Calculated properties

Within r2SCAN meta-GGA, MoV4 [R-3m, rhombohedral] (at 4 GPa) (remark: without LO-TO splitting) is found to have a highest optical phonon frequency at Γ of 274 1/cm.
PtMoTa2 [Fm-3m, cubic] was studied in r2SCAN meta-GGA (remark: without LO-TO splitting), where its highest optical phonon frequency at Γ equals 218 1/cm.
Within GGA-PBEsol, AlCuTa [Imma, orthorhombic] (remark: without LO-TO splitting) is found to have a highest optical phonon frequency at Γ of 515 1/cm.
Within GGA-PBEsol, BiLi2RbBr3Cl3 [P1, triclinic] (+1% biaxial strain in the (100) plane) (remark: without LO-TO splitting) is found to have a highest optical phonon frequency at Γ of 279 1/cm.
Within DFT-LDA, SnCaF6 [P312, trigonal] (at 8 GPa) (remark: without LO-TO splitting) is found to have a highest optical phonon frequency at Γ of 630 1/cm.
Ti4P5 [I4/m] was studied in r2SCAN meta-GGA (remark: without LO-TO splitting), where its highest optical phonon frequency at Γ equals 365 1/cm.
Within PET-MAD-S 1.6 (machine-learned potential), InPtCa2 [P4/mmm, tetragonal] (remark: without LO-TO splitting) is found to have a highest optical phonon frequency at Γ of 230 1/cm.
Within PET-OMAD-S (machine-learned potential), Mo2LaB2N [I4/mmm, tetragonal] (remark: without LO-TO splitting) is found to have a highest optical phonon frequency at Γ of 1231 1/cm.